{"compound": "MgY2ScC", "space_group": "P4/mmm, No. 123", "system": "neutral antisite Mg on the Sc sublattice (Mg_Sc), 40-atom cell, μi = μi(pure element)", "method": "PET-OMAD-S (machine-learned potential)", "formation energy [eV]": 0.8}